Computed values

Calculations on a free-standing (101) film of 10 cation layers cut from polar orthorhombic (Pca21) HfO2 (polar axis c, bare) with r2SCAN+rVV10 (remark: this method missed its lab check; it may have no barrier to the lower form; only metastable) yield a (d_7,8 − d$_{bulk}$)/d$_{bulk}$ for cation planes numbered from the +P face of 3.1 %, a (d_8,9 − d$_{bulk}$)/d$_{bulk}$ for cation planes numbered from the +P face of 7.1 % and a (d_9,10 − d$_{bulk}$)/d$_{bulk}$ for cation planes numbered from the +P face of -11.9 %.